Simulation summary

Q: What does rev-vdW-DF2 give for the elementary step Sc(C₂H₅)Br₂* + H* → ScBr₂* + C₂H₆* on Al/Sc-terminated Al₃Sc(111) (remark: the saddle is only one stage's, and another may be higher; DFT didn't follow the whole path)?
A: The length of the breaking Sc-C bond in the transition state is 2.32 Å, the transition-state C–H distance for the bond being formed is 1.64 Å, the abs(ν_imag) at the TS, rigid slab is 835 cm^-1, the net QTAIM charge on the adsorbate in the transition state is -0.70 e and the zero-point vibrational energy correction to the forward reaction barrier is -0.02 eV.